Simulation summary

ScB2YN4 (Pmm2) | SOGGA | lowest optical phonon at the zone centre (negative if imaginary) -176.8 cm⁻¹
monoclinic Co7 Fe2 Pt3 (Cm) | DFT (PBEsol) | formation energy -0.01 eV/atom
ScIr2Co (P4/mmm) | SevenNet-l3i5 (machine-learned potential) | shear modulus (Hill average) 70.38 GPa | Young's modulus (Hill average) 190.2 GPa | elastic constant C11 281.8 GPa | elastic constant C12 154.8 GPa | elastic constant C13 197.7 GPa | elastic constant C33 252.0 GPa
orthorhombic Co1 Hf1 Ni1 Si2 (Cccm), -1.2% (001) biaxial strain | r2SCAN meta-GGA | lattice constant a 5.147 Å | lattice constant b 9.530 Å | lattice constant c 5.282 Å | density 9.031 g/cm³ | mean distance to the nearest neighbour 2.336 Å | shortest distance from Ni to its first shell of neighbours 2.232 Å
cubic Cd1 Na1 Pb1 Sb1 (F4̄3m) | DFT (PBEsol) | formation energy -0.07 eV/atom
Ga6P2AsSb3 (P3m1), +1% biaxial strain in the (0001) plane | r2SCAN meta-GGA | lattice constant a 4.169 Å | lattice constant c 20.15 Å | density 5.040 g/cm³ | mean distance to the nearest neighbour 2.479 Å | shortest distance from Ga to its first shell of neighbours 2.354 Å | longest distance from Ga to its first shell of neighbours 2.661 Å
monoclinic Al7 Nb2 Ni2 Ta1 (Cm), external pressure of 8 GPa | LDA+SOC | density of states within about 0.4 eV of the Fermi level 0.583 states/eV per atom
trigonal C5 Cr1 Mo2 Si2 (P3m1) | SevenNet-l3i5 (machine-learned potential) (remark: doubtful: it relaxed to a cell whose proportions differ from the given one's by over 8%) | lowest optical phonon at the zone centre (negative if imaginary) -62.24 cm⁻¹
rhombohedral As1 In5 Sb4 (R3̄m), external pressure of 2 GPa | r2SCAN meta-GGA | lattice constant a 4.177 Å | lattice constant c 52.24 Å | density 7.171 g/cm³ | mean distance to the nearest neighbour 2.947 Å | shortest distance from Sb to its first shell of neighbours 2.977 Å | longest distance from Sb to its first shell of neighbours 3.038 Å
tetragonal Cu4 O3 (I4₁/amd), -2.4% biaxial (110) strain at constant perpendicular cell length | DFT (PBEsol) (remark: doubtful) | energy relative to the unstrained cell 14.79 meV/atom | mean in-plane stress, positive in tension -8.888 GPa
trigonal S2 Se2 Sn3 Te2 (P3m1), in the Pt₃S₂Se₂Te₂ lattice | r2SCAN+D3(BJ) | mean distance to the nearest neighbour 2.649 Å | mean distance from the Sn site to its 6 nearest neighbours 2.675 Å
monoclinic Mg2 Pb1 Te4 Zn1 (Pm), +1.5% strain applied along the [100] axis | evGW0@r2SCAN | onset of strong absorption (10 per μm) 2.849 eV | reflectance at 589 nm 23.77 % | refractive index at 589 nm 2.903 | extinction coefficient at 589 nm 0.000 | refractive index at 193 nm 1.925 | extinction coefficient at 193 nm 2.085
tetragonal Cu1 Fe3 Pt12 (P4/mmm) | SevenNet-0 (machine-learned potential) (remark: not the ground state) | shear modulus (Hill average) 55.12 GPa | Young's modulus (Hill average) 153.7 GPa | elastic constant C11 284.6 GPa | elastic constant C12 221.2 GPa | elastic constant C13 218.3 GPa | elastic constant C33 285.1 GPa
Ta4Cr3C7 (R3), spins up-up-down | AM05 (remark: doubtful: it includes the strain energy of another functional's geometry) | energy relative to the parallel start 9.089 meV per Cr atom
hexagonal Sn1 Y1 Zn1 (P6₃/mmc) | DFT (PBEsol) | volume 22.3 Å³/atom
PtLi7 (Fm-3m), +3% biaxial strain in the (001) plane | DFT (PBEsol) (remark: doubtful: the k-mesh, or the interpolation on it, may be too coarse) | density of states within about 0.2 eV of the Fermi level 0.364 states/eV per atom